Calculated properties

Formula, Space group, Case, Theory, Result
Gd2Cu2Tl, Cmmm, -, r²SCAN, density 9.75 g/cc; formation energy with respect to competing phases -5 meV atom⁻¹; cohesive energy Ec 3.90 eV/atom; total density of states (TDOS) at EF 0.69 per eV per atom
Er2CO, R-3m, (10-14) surface, r²SCAN, "r2SCAN E_ads(H2, molecular) -0.15 eV"
MgZnSeS, R3m, -, r²SCAN, calculated Eg 2.5 eV
NiSi2, Fm-3m, dilute Sn solute, r²SCAN, solution energy of Sn 1.30 eV; Sn solution enthalpy at saturation 1.30 eV; misfit volume of Sn 11.3 Å³; Sn–vacancy binding energy 0.42 eV